Compound	Case	Functional	Remark	Reactive adsorption energy from the gas (negative if exothermic) [eV]
SiMe3Cl adsorbed on fluorinated bixbyite In2O3(111), with 10.1 F per nm²	coverage 0.56 per nm², reacted: split into SiC3H9 (on F) and Cl (on In), 1 Si-Cl bond opened	r2SCAN+rVV10	not checked against measurements; one of several forms of this termination; other products may be lower	-1.86